According to r²SCAN, Cu2CdSnO4 in P-3m1 (at 4 GPa) has a total magnetic moment per atom of 0.07 Bohr magnetons per atom.
According to PBE+D3(BJ), V3S4Se2 in P-3m1 (remark: doubtful) has a total magnetic moment per atom of 0.14 Bohr magnetons per atom.
According to LDA, tetragonal intermetallic Ta₂MnFe in No. 123 has a total magnetic moment per atom of 0.17 Bohr magnetons per atom.
According to LDA, 1T-VS2 in P-3m1 (on the lattice of TiS2) has a total magnetic moment per atom of 0.27 Bohr magnetons per atom.
According to HSE06, tetragonal manganese sulfide MnS in No. 119 (under biaxial strain of +2% in the (001) plane, other dimensions fixed) has a total magnetic moment per atom of 0.00 Bohr magnetons per atom.
At the r²SCAN level, trigonal intermetallic Fe₂Ni in No. 164 shows a total magnetic moment per atom of 2.07 Bohr magnetons per atom.
According to AM05, Ni7Pd in Fm-3m has a total magnetic moment per atom of 0.60 Bohr magnetons per atom.
According to LDA, tetragonal rubidium copper aluminum nitride RbCuAlN₂ in No. 115 (under biaxial strain of +1% in the (001) plane, other dimensions fixed) has a total magnetic moment per atom of 0.15 Bohr magnetons per atom.